DFT results

| crystal | symmetry | case | theory | result |
|---|---|---|---|---|
| TiPdNiAl(110) surface | No. 216 | 12.8 Å film | HSE06 | near-Fermi-level density of states (DOS, window half-width ≈ 0.2 eV) 0.493 states/eV per atom |
| CaRh2GaGe(100) surface | No. 107 | 4.2 Å film | PBEsol | near-Fermi-level density of states (DOS, window half-width ≈ 0.2 eV) 0.714 states/eV per atom |
| MnFeB3 | Cmcm | (001) surface, 5.9 Å film | HSE06 | near-Fermi-level density of states (DOS, window half-width ≈ 0.2 eV) 0.220 states/eV per atom; spin polarisation of the electronic states near the Fermi level -5.64 %; largest local magnetic moment (spin contribution) 3.420 μ_B |
| MgHfNiZn | F-43m | (110) surface, 11.1 Å film | vdW-DF-cx | near-Fermi-level density of states (DOS, window half-width ≈ 0.2 eV) 0.602 states/eV per atom |